crystal & system & functional & remark & bond-averaged d(As–host) for As in the surface atomic layer [Å] \\
\hline
H-covered diamond(110) & neutral As atom on C's site, 1.07 nm² cell & r2SCAN+rVV10 & a carrier lies partly on the slab's underside; includes a rearrangement of the surface & 1.93 \\